DFT results

Formula  Space group  Case  Method  Remark  Result
reaction Al(C2H5)2(dmap)* → Al(C2H5)(dmap)* + C2H5* on Al/Cu-terminated θ-CuAl2(101)  -  dmap: 1-dimethylamino-2-propoxide  optB88-vdW//rev-vdW-DF2  the same calculation in rev-vdW-DF2 missed its lab check  energy barrier for the surface reaction from the adsorbed initial state 0.70 eV; transition-state energy relative to the gas-phase reactant -1.03 eV
Ti at the Σ11 (332)[1-10] symmetric tilt grain boundary in fcc Al  -  substituting for Al, 0.89 solute atoms per nm²  PBEsol + Landauer transport  the same calculation in r2SCAN missed its lab check on pure metals' clean boundaries; may not be converged  excess specific resistance relative to the clean boundary 0.087 fΩ m²; Sharvin-corrected specific resistance 0.398 fΩ m²; electron reflection coefficient R (mean) 36.8 %; areal Landauer conductance 0.9255 ×10¹⁵ S/m²
Al2SiO5 on GaN(0001)  -  Ga dangling bond (backed by three N) with Si in place of the Ga (charge 0; 0.7 Å into the GaN from the interface at the Ga face (0001) of GaN; nearest its centre are Si at 0.0 Å, N at 1.9 Å and N at 1.9 Å) in a stack  PBEsol on HSE06 geometries  atoms' shifts narrowly missed their lab check; one small model of the interface  initial-state N 1s BE shift due to the defect for the atom with the lower of 2 distinct values 1.9 Å from its center 0.09 eV; defect-induced ΔEB(N 1s) (initial state, averaged over 2 atoms 1.9 Å from the defect center, higher of 2 distinct values there) 0.30 eV; initial-state Ga 2p BE shift due to the defect for the atom with the lower of 2 distinct values 3.1 Å from its center 0.11 eV; initial-state Ga 2p core-level shift (CLS) in binding energy due to the defect for a single atom at 3.1 Å from its centre (higher in value of 2 inequivalent sites there) 0.17 eV; defect-induced initial-state ΔEB(O 1s) for one atom at a distance of 3.1 Å from the defect center -0.01 eV; average initial-state Ga 2p BE shift due to the defect for 3 atoms 3.2 Å from its center 0.16 eV
initially clean asymmetric-dimer Si(100)-p(2×2) with HBr added to a coverage of 1.7 × 10¹⁴ cm⁻²  -  recoil ejection of SiBr from the surface, center-of-mass impulse on SiBr along the outward normal, with its Si atom 2.08 Å below the highest atom and 3 Si-Si bonds to the substrate, cell area 1.18 nm², T = 0 K  PBEsol on r2SCAN geometries  the same calculation in r2SCAN missed its lab check on differences between elements' cohesive energies  ΔE for removal of neutral SiBr to infinity (all atoms frozen) 6.34 eV
reaction SiH3N(CH3)2* → N(CH3)2* + SiH3* on Co/Si-terminated CoSi(100) precovered with 1.9 (EtCp) per nm²  -  periodic surface cell of 1.56 square nanometres  harmonic transition-state theory on optB88-vdW//rev-vdW-DF2  the same calculation in rev-vdW-DF2 missed its lab check on clean surfaces' barriers; only an estimate, as no saddle converged; may be too fast, as any rise to the separated fragments isn't counted  log10(sr) at 300 °C, with sr the reactive sticking coefficient without blocking by the layer -0.6
beta-Si3N4  P63/m, no. 176  pair made of a Si-on-N antisite and an Al-for-Si substitution (SiN–AlSi), N site, CN = 3 (Si), d_avg = 1.73 Å, M = 0 μB (q = +2), 1 μB (q = +1)  HISS  it has rearranged away from the named sites; one charge is never the lowest (negative U); such values missed their lab check  emission linewidth at 0 K for electron capture by the +2 charge state 0.54 eV
α-cristobalite SiO2(101) with 4.9 single silanols per nm²  -  etch step (*O)3Si(OH) + HF(g) + NH3(g) → (*O)2SiF(OH) + *OH + NH3(g) (HF breaking the Si-O back bond, with NH3 as the proton's relay), 1.63 nm² cell  RPBE//r2SCAN+rVV10  r2SCAN+rVV10 missed its lab check on barriers; a barrierless path may exist; a higher saddle may lie on the way; the saddle covers only a later part of the step  ETS relative to the separated reactants 0.40 eV
the reaction Rh(C2H4)2(acac)* → Rh(C2H4)(acac)* + C2H4* on Rh(211) precovered with 7.9 O per nm²  -  1.78 nm² cell, acac: acetylacetonate  optB88-vdW//rev-vdW-DF2  the same calculation in rev-vdW-DF2 missed its lab check on clean surfaces' barriers; the surface itself rearranges; any barrier to entering the layer is left out; DFT didn't follow the whole path  transition-state energy relative to the gas-phase reactant -0.75 eV
rearranged form of bare C54-TiSi2(001), after adsorbing 23.0 F per nm²  -  in-plane supercell area: 1.57 nm2  RPBE//r2SCAN+rVV10  a rebuilt layer, which a real surface needn't reach; r2SCAN+rVV10's magnetism here may be an artefact  E_vac − EF 5.47 eV; Φ(modified) − Φ(unmodified) 1.17 eV
Al(N(CH3)2)3 adsorbed on Al/Sc-terminated Al3Sc(111) precovered with 15.3 Al per nm²  -  periodic surface cell of 2.03 square nanometres  RPBE//rev-vdW-DF2  the same calculation in rev-vdW-DF2 missed its lab check on clean surfaces; the surface itself rearranges  chemisorption or physisorption energy (negative if bound) -1.00 eV; adsorption energy difference from the bare surface (positive if weaker) -0.68 eV
In-Zn-O in the amorphous phase (In:Zn at. ratio 2:1)  -  O atom (bonded to 4 In at 2.07 to 2.25 Å), defect-free, melt-quenched sample 6  LAK on r2SCAN geometries  such values missed their lab check; a learned potential made the glass  nuclear quadrupole coupling constant C_Q of ¹⁷O 1.88 MHz
NbN  Fm-3m  under a constant hydrostatic pressure of 8 GPa, in shear on (110) along [1-10], other stresses relaxed, stress and strain counted from the hydrostatic state  GGA-PBEsol  in r2SCAN the structure is unstable, or nearly so, even before it's strained  true (Cauchy) shear stress when sheared by 1.4% 4.65 GPa; true (Cauchy) shear stress when sheared by 3.5% 10.9 GPa; true (Cauchy) shear stress when sheared by 7% 20.1 GPa; true (Cauchy) shear stress when sheared by 10.5% 27.1 GPa; true (Cauchy) shear stress when sheared by 14% 30.8 GPa; true (Cauchy) shear stress when sheared by 17.5% 32.2 GPa